Q: What does DFT (r2SCAN) give for BaMgCd (space group P-6m2) (on the lattice of BaMgAg)?
A: The resistivity times mean free path, ρλ (in the basal plane) is 16.06 10⁻¹⁶ Ω m² and the resistivity times mean free path, ρλ (along c) is 14.47 10⁻¹⁶ Ω m².

Task: estimate the DFT (r2SCAN) result for InZn (space group I4_1/amd) (on the lattice of InSn).
Answer: resistivity times mean free path, ρλ (in the basal plane) 7.909 10⁻¹⁶ Ω m² and resistivity times mean free path, ρλ (along c) 9.841 10⁻¹⁶ Ω m²

Q: What does DFT-PBEsol give for ScW (space group P4/nmm)?
A: The resistivity times mean free path, ρλ (in the basal plane) is 12.40 10⁻¹⁶ Ω m² and the resistivity times mean free path, ρλ (along c) is 26.98 10⁻¹⁶ Ω m².

Task: estimate the DFT-PBEsol result for Pd3Si2 (space group P-3m1).
Answer: resistivity times mean free path, ρλ (in the basal plane) 7.919 10⁻¹⁶ Ω m², resistivity times mean free path, ρλ (along c) 8.508 10⁻¹⁶ Ω m², Poisson's ratio (Hill average) 0.408, longitudinal speed of sound in a polycrystal 5.053 km/s, transverse speed of sound in a polycrystal 1.995 km/s and elastic Debye temperature 274.3 K

Q: What does DFT-PBEsol give for V2W2CN (space group I-4m2)?
A: The resistivity times mean free path, ρλ (in the basal plane) is 10.55 10⁻¹⁶ Ω m², the resistivity times mean free path, ρλ (along c) is 11.28 10⁻¹⁶ Ω m², the Poisson's ratio (Hill average) is 0.255, the longitudinal speed of sound in a polycrystal is 6.486 km/s, the transverse speed of sound in a polycrystal is 3.719 km/s and the elastic Debye temperature is 549.5 K.

Q: What does DFT (LDA) give for HfZr2 (space group P6/mmm)?
A: The resistivity times mean free path, ρλ (in the basal plane) is 13.32 10⁻¹⁶ Ω m² and the resistivity times mean free path, ρλ (along c) is 13.00 10⁻¹⁶ Ω m².

Task: estimate the DFT (r2SCAN) result for HfTi2 (space group P-6m2).
Answer: resistivity times mean free path, ρλ (in the basal plane) 15.03 10⁻¹⁶ Ω m² and resistivity times mean free path, ρλ (along c) 14.71 10⁻¹⁶ Ω m²

Task: estimate the DFT (r2SCAN) result for V2CuC (space group R-3m) (on the lattice of V2RhC).
Answer: resistivity times mean free path, ρλ (in the basal plane) 9.252 10⁻¹⁶ Ω m² and resistivity times mean free path, ρλ (along c) 10.66 10⁻¹⁶ Ω m²

Q: What does DFT-PBEsol give for TaAu (space group P4/nmm)?
A: The resistivity times mean free path, ρλ (in the basal plane) is 7.909 10⁻¹⁶ Ω m² and the resistivity times mean free path, ρλ (along c) is 17.64 10⁻¹⁶ Ω m².

Q: What does DFT-PBEsol give for PtAg (space group P-6m2)?
A: The resistivity times mean free path, ρλ (in the basal plane) is 7.330 10⁻¹⁶ Ω m² and the resistivity times mean free path, ρλ (along c) is 12.89 10⁻¹⁶ Ω m².

Task: estimate the DFT-PBEsol result for CaTaIr (space group P4/nmm).
Answer: resistivity times mean free path, ρλ (in the basal plane) 11.02 10⁻¹⁶ Ω m², resistivity times mean free path, ρλ (along c) 66.14 10⁻¹⁶ Ω m², Poisson's ratio (Hill average) 0.314, longitudinal speed of sound in a polycrystal 3.743 km/s, transverse speed of sound in a polycrystal 1.950 km/s and elastic Debye temperature 228.5 K

Task: estimate the DFT-PBEsol result for CaY4 (space group I4/m).
Answer: resistivity times mean free path, ρλ (in the basal plane) 15.95 10⁻¹⁶ Ω m², resistivity times mean free path, ρλ (along c) 9.994 10⁻¹⁶ Ω m², Poisson's ratio (Hill average) 0.265, longitudinal speed of sound in a polycrystal 3.881 km/s, transverse speed of sound in a polycrystal 2.196 km/s and elastic Debye temperature 228.9 K

Task: estimate the DFT (r2SCAN) result for V2CuAl (space group P4/mmm).
Answer: resistivity times mean free path, ρλ (in the basal plane) 6.721 10⁻¹⁶ Ω m² and resistivity times mean free path, ρλ (along c) 15.93 10⁻¹⁶ Ω m²

Task: estimate the DFT (r2SCAN) result for HfLiZn (space group P-6m2).
Answer: resistivity times mean free path, ρλ (in the basal plane) 28.28 10⁻¹⁶ Ω m² and resistivity times mean free path, ρλ (along c) 5.892 10⁻¹⁶ Ω m²

Task: estimate the DFT (r2SCAN) result for HfMgAl2 (space group P4/mmm) (on the lattice of HfZnAl2).
Answer: resistivity times mean free path, ρλ (in the basal plane) 15.19 10⁻¹⁶ Ω m² and resistivity times mean free path, ρλ (along c) 15.24 10⁻¹⁶ Ω m²

Task: estimate the DFT-PBEsol result for HfPdGe (space group P6_3mc).
Answer: resistivity times mean free path, ρλ (in the basal plane) 37.49 10⁻¹⁶ Ω m², resistivity times mean free path, ρλ (along c) 37.33 10⁻¹⁶ Ω m², Poisson's ratio (Hill average) 0.312, longitudinal speed of sound in a polycrystal 4.538 km/s, transverse speed of sound in a polycrystal 2.373 km/s and elastic Debye temperature 307.1 K

Q: What does DFT-PBEsol give for In2AlP2As (space group P-3m1)?
A: The resistivity times mean free path, ρλ (in the basal plane) is 13.14 10⁻¹⁶ Ω m², the resistivity times mean free path, ρλ (along c) is 13.42 10⁻¹⁶ Ω m², the Poisson's ratio (Hill average) is 0.314, the longitudinal speed of sound in a polycrystal is 4.928 km/s, the transverse speed of sound in a polycrystal is 2.567 km/s and the elastic Debye temperature is 317.4 K.

Q: What does DFT-PBEsol give for δ-HfN (-1% biaxial strain in the (111) plane)?
A: The resistivity times mean free path, ρλ (in the basal plane) is 6.578 10⁻¹⁶ Ω m², the resistivity times mean free path, ρλ (along c) is 6.444 10⁻¹⁶ Ω m², the energy relative to the unstrained cell is 3.437 meV/atom and the mean in-plane stress, positive in tension is -4.909 GPa.

Q: What does DFT (r2SCAN) give for SrAu3 (space group R-3m)?
A: The resistivity times mean free path, ρλ (in the basal plane) is 15.21 10⁻¹⁶ Ω m² and the resistivity times mean free path, ρλ (along c) is 47.05 10⁻¹⁶ Ω m².

Task: estimate the DFT-PBEsol result for Hf4ZrRh (space group P4/mmm).
Answer: resistivity times mean free path, ρλ (in the basal plane) 8.868 10⁻¹⁶ Ω m², resistivity times mean free path, ρλ (along c) 19.75 10⁻¹⁶ Ω m², Poisson's ratio (Hill average) 0.319, longitudinal speed of sound in a polycrystal 3.911 km/s, transverse speed of sound in a polycrystal 2.018 km/s and elastic Debye temperature 247.5 K

Q: What does DFT-PBEsol give for TaNiRhZn (space group I-4m2) (on the lattice of TaIrRhZn) (remark: doubtful: two programs disagree under PBEsol)?
A: The resistivity times mean free path, ρλ (in the basal plane) is 27.73 10⁻¹⁶ Ω m².

Q: What does DFT-PBEsol give for BaMgAg2In (space group I-4m2)?
A: The resistivity times mean free path, ρλ (in the basal plane) is 13.14 10⁻¹⁶ Ω m², the resistivity times mean free path, ρλ (along c) is 22.85 10⁻¹⁶ Ω m², the Poisson's ratio (Hill average) is 0.362, the longitudinal speed of sound in a polycrystal is 3.229 km/s, the transverse speed of sound in a polycrystal is 1.501 km/s and the elastic Debye temperature is 170.7 K.

Task: estimate the DFT (r2SCAN) result for HfTaZn2 (space group P4/mmm).
Answer: resistivity times mean free path, ρλ (in the basal plane) 9.060 10⁻¹⁶ Ω m² and resistivity times mean free path, ρλ (along c) 23.62 10⁻¹⁶ Ω m²

Q: What does DFT-PBEsol give for IrPtNi2Ge2 (space group P4mm)?
A: The resistivity times mean free path, ρλ (in the basal plane) is 16.63 10⁻¹⁶ Ω m², the resistivity times mean free path, ρλ (along c) is 15.16 10⁻¹⁶ Ω m², the Poisson's ratio (Hill average) is 0.394, the longitudinal speed of sound in a polycrystal is 4.636 km/s, the transverse speed of sound in a polycrystal is 1.936 km/s and the elastic Debye temperature is 276.0 K.

Q: What does DFT-PBEsol give for MgSc2CAs (space group P4/mmm)?
A: The resistivity times mean free path, ρλ (in the basal plane) is 19.32 10⁻¹⁶ Ω m², the resistivity times mean free path, ρλ (along c) is 16.32 10⁻¹⁶ Ω m², the Poisson's ratio (Hill average) is 0.202, the longitudinal speed of sound in a polycrystal is 7.081 km/s, the transverse speed of sound in a polycrystal is 4.325 km/s and the elastic Debye temperature is 558.5 K.

Q: What does DFT (r2SCAN) give for Hf2CSb (space group R-3m) (on the lattice of Ti2CSb)?
A: The resistivity times mean free path, ρλ (in the basal plane) is 8.551 10⁻¹⁶ Ω m² and the resistivity times mean free path, ρλ (along c) is 17.89 10⁻¹⁶ Ω m².

Q: What does DFT-PBEsol give for Y2InS (space group R-3m)?
A: The resistivity times mean free path, ρλ (in the basal plane) is 17.12 10⁻¹⁶ Ω m², the resistivity times mean free path, ρλ (along c) is 24.45 10⁻¹⁶ Ω m², the Poisson's ratio (Hill average) is 0.282, the longitudinal speed of sound in a polycrystal is 4.704 km/s, the transverse speed of sound in a polycrystal is 2.591 km/s and the elastic Debye temperature is 297.4 K.

Q: What does DFT-PBEsol give for BaNi2Cu3 (space group P6/mmm)?
A: The resistivity times mean free path, ρλ (in the basal plane) is 15.00 10⁻¹⁶ Ω m², the resistivity times mean free path, ρλ (along c) is 15.50 10⁻¹⁶ Ω m², the Poisson's ratio (Hill average) is 0.315, the longitudinal speed of sound in a polycrystal is 4.445 km/s, the transverse speed of sound in a polycrystal is 2.308 km/s and the elastic Debye temperature is 310.8 K.

Q: What does LAK give for Al (space group Fm-3m) (-2.4% uniaxial strain along [111])?
A: The resistivity times mean free path, ρλ (in the basal plane) is 5.303 10⁻¹⁶ Ω m² and the resistivity times mean free path, ρλ (along c) is 5.864 10⁻¹⁶ Ω m².

Task: estimate the r2SCAN+rVV10 result for TaNiSi (space group F-43m) (-1% biaxial strain in the (001) plane).
Answer: resistivity times mean free path, ρλ (in the basal plane) 9.293 10⁻¹⁶ Ω m², resistivity times mean free path, ρλ (along c) 9.583 10⁻¹⁶ Ω m², energy relative to the unstrained cell 2.914 meV/atom and mean in-plane stress, positive in tension -3.214 GPa

Task: estimate the DFT-PBEsol result for CaScAs (space group P4/nmm).
Answer: resistivity times mean free path, ρλ (in the basal plane) 21.59 10⁻¹⁶ Ω m², resistivity times mean free path, ρλ (along c) 27.10 10⁻¹⁶ Ω m², Poisson's ratio (Hill average) 0.216, longitudinal speed of sound in a polycrystal 5.381 km/s, transverse speed of sound in a polycrystal 3.239 km/s and elastic Debye temperature 376.6 K

Task: estimate the DFT-PBEsol result for Ca2YCu3 (space group P4/mmm).
Answer: resistivity times mean free path, ρλ (in the basal plane) 9.958 10⁻¹⁶ Ω m², resistivity times mean free path, ρλ (along c) 15.79 10⁻¹⁶ Ω m², Poisson's ratio (Hill average) 0.280, longitudinal speed of sound in a polycrystal 4.193 km/s, transverse speed of sound in a polycrystal 2.317 km/s and elastic Debye temperature 278.7 K